Calculated properties

Compound & Symmetry & Case & Method & Remark & Result \\
\hline
rhombohedral Sb$_{2}$Te$_{3}$ & - & As interstitial & r2SCAN+rVV10 with HSE06 band edges & a further charge may be stable; a lower state may be missing; this method missed its lab check & highest stable defect charge state 0.00 e; minimum stable charge state -1 e \\
γ-InSe & R3m, no. 160 & Sb on the Se site, at the 3a Wyckoff position with 3 In nearest neighbours, average distance 2.65 Å & HSE06 & not checked against measurements & highest stable defect charge state 0.00 e; minimum stable charge state -1 e \\
ceria (CeO$_{2}$) & - & H interstitial & r2SCAN with HSE06 band edges & not checked against measurements & highest stable defect charge state 1 e; minimum stable charge state -1 e \\
monoclinic Al$_{7}$BN$_{8}$ & Cm, no. 8 & Zn on the Al site, chemically ordered alloy, 4b site, 4 N neighbors, mean bond length 1.90 Å & HSE06 & a charge may not be stable; a further charge may be stable; not checked against measurements & highest stable defect charge state 3 e \\
monoclinic As2Se3 & P21/c & N on Se's site, on the 4e site with 2 As neighbours at a mean 2.41 Å & r2SCAN+rVV10 with HSE06 band edges & a further charge may be stable; this method missed its lab check & highest stable defect charge state 1 e; minimum stable charge state -1 e \\
cristobalite-like GeSe$_{2}$ & I$\bar{4}$2d, no. 122 & C interstitial & r2SCAN+rVV10 with HSE06 band edges & a lower state may be missing; a charge may not be stable & highest stable defect charge state 2 e; minimum stable charge state -2 e \\
anatase TiO$_{2}$ & - & Sc on the Ti site & HSE06 & not checked against measurements & highest stable defect charge state 3 e; minimum stable charge state -1 e \\
zinc-blende InSb & F-43m & interstitial N & r2SCAN+rVV10 with HSE06 band edges & a lower state may be missing; this method missed its lab check & highest stable defect charge state 1 e; minimum stable charge state 0.00 e \\
polar orthorhombic HfO$_{2}$ & Pca2$_{1}$, no. 29 & Ca on the Hf site & HSE06 & a further charge may be stable & highest stable defect charge state 0.00 e; minimum stable charge state -2 e \\
diamond (C) & - & Li interstitial & HSE06 & the carriers may be the host's own; a lower state may be missing; a further charge may be stable; this method missed its lab check & highest stable defect charge state 1 e; minimum stable charge state 0.00 e \\
ZnTe & F-43m & Ni on Zn's site & DD-RSH-CAM & this method missed its lab check & highest stable defect charge state 0.00 e; minimum stable charge state -1 e \\
4H-SiC & P63mc & interstitial Co & r2SCAN with HSE06 band edges & a lower state may be missing; a charge may not be stable & highest stable defect charge state 3 e \\
rhombohedral AlF$_{3}$ & - & Ta on the Al site & DD-RSH-CAM & - & highest stable defect charge state 2 e; minimum stable charge state -2 e \\
greenockite (CdS) & - & Zn interstitial & DD-RSH-CAM & a further charge may be stable; a lower state may be missing; this method missed its lab check & highest stable defect charge state 2 e; minimum stable charge state 0.00 e \\
AlN (aluminum nitride) & - & Si on the N site & DD-RSH-CAM & a further charge may be stable; this method missed its lab check & highest stable defect charge state 5 e; minimum stable charge state -1 e \\
monoclinic ordered Sc$_{0.125}$Al$_{0.875}$N & Cm, no. 8 & Si on the Al site, chemically ordered alloy, 4b site, 4 N neighbors, mean bond length 1.89 Å & HSE06 & a lower state may be missing; a further charge may be stable; this method missed its lab check & highest stable defect charge state 1 e; minimum stable charge state -1 e \\